Task: estimate the r2SCAN+rVV10 result for the etch step *WOCl2 + *Cl → WOCl3(g) (the W is an adatom, and takes Cl from the terrace) on W(110) with a terrace Cl density of 3.5 per nm² (in-plane supercell area: 1.13 nm2).
Answer: transition-state Bader charge of the reacting Cl atom -0.63 e

Q: What does r2SCAN+rVV10 give for the etch step *AuCl2 + *Cl → AuCl3(g) (the Au is an adatom, and takes Cl from the terrace) on Au(111) with a terrace Cl density of 5.2 per nm² (in-plane supercell area: 1.16 nm2) (remark: the saddle may be that of another motion)?
A: The transition-state Bader charge of the reacting Cl atom is -0.44 e.